Simulation summary

1. uranium trialuminide in Pm$\bar{3}$m, #221, uniaxial [001] strain of +2.25%: LDA (remark: not the ground state) lowest zone-centre optic mode frequency (negative when imaginary) 176.6 cm^-1
2. Cs$_{2}$CdSnTeSe$_{3}$ in Cm, #8: MACE-MPA-0 (machine-learned potential) lowest zone-centre optic mode frequency (negative when imaginary) 20.91 cm^-1
3. SnPb2Si13 in P-42m: SG4 lowest zone-centre optic mode frequency (negative when imaginary) 50.00 cm^-1
4. YRu intermetallic in P6$_{3}$/mmc, #194: HSE06 lowest zone-centre optic mode frequency (negative when imaginary) 77.05 cm^-1
5. Na$_{2}$HCl in P4/mmm, #123: r²SCAN lowest zone-centre optic mode frequency (negative when imaginary) -59.36 cm^-1
6. Pb$_{5}$CdSe$_{3}$S$_{3}$ in P4/mmm, #123: PET-MAD-S 1.6 (machine-learned potential) lowest zone-centre optic mode frequency (negative when imaginary) -28.97 cm^-1
7. Au$_{2}$AgSn intermetallic in P4/mmm, #123: PBEsol lowest zone-centre optic mode frequency (negative when imaginary) 59.90 cm^-1
8. niobium antimonide (Nb$_{5}$Sb) in Cmmm, #65: PBEsol lowest zone-centre optic mode frequency (negative when imaginary) 77.82 cm^-1
9. ScAgZrSe4 in Imma: PET-OMat-S (machine-learned potential) lowest zone-centre optic mode frequency (negative when imaginary) 46.73 cm^-1
10. niobium cobalt antimonide (Nb$_{2}$CoSb) in P2$_{1}$/m, #11: PET-OMat-S (machine-learned potential) lowest zone-centre optic mode frequency (negative when imaginary) 91.79 cm^-1
11. GeSn$_{5}$N$_{8}$ in F$\bar{4}$3m, #216: PBEsol lowest zone-centre optic mode frequency (negative when imaginary) 93.26 cm^-1
12. Sc$_{2}$AsSb in P4/mmm, #123: PBEsol lowest zone-centre optic mode frequency (negative when imaginary) 83.03 cm^-1